{"compound": "Bi2HgSe2Br4", "space_group": "C2/m", "method": "r²SCAN", "mean atomic volume [A^3/atom]": 30}
{"compound": "Na3SbO3", "space_group": "I-43m", "method": "r²SCAN", "larger of the average electron and hole effective masses [m_e]": 6.62, "heavier-to-lighter carrier mean effective mass ratio": 1.07}
{"compound": "AlSbI6", "space_group": "R-3", "method": "r2SCAN+rVV10", "calculated direct gap E_g^dir [eV]": 1.77}
{"compound": "KNi3PbS2", "space_group": "R-3m", "method": "r²SCAN", "heat of formation [eV atom⁻¹]": -0.5}
{"compound": "Y3ZrH12", "space_group": "Fm-3", "method": "a learned potential, on a structure that the potential relaxed and DFT didn't", "MLIP-relaxed volume (no DFT relaxation) [A^3/atom]": 8.04, "energy of formation ΔE_f from a machine-learned interatomic potential at the geometry optimized with that potential rather than DFT [eV atom⁻¹]": -0.535, "ML-potential decomposition energy (negative if stable, structure relaxed by the potential and not by DFT) [meV/atom]": 92}
{"compound": "LiMgIrGe", "space_group": "F-43m", "method": "PBEsol", "magnetic moment per atom [μB per atom]": 0.0}
{"compound": "Ta2Ni2Ru", "space_group": "I4/mmm", "method": "r²SCAN", "density [g cm⁻³]": 13.77, "E_hull (compound itself excluded from the hull) [meV/atom]": 23, "E_coh [eV atom⁻¹]": 6.65, "density of states at the Fermi level [per eV per atom]": 0.65}
{"compound": "KLuZnSe3", "space_group": "Cmcm", "method": "HSE06", "heat of formation [eV atom⁻¹]": -1.6}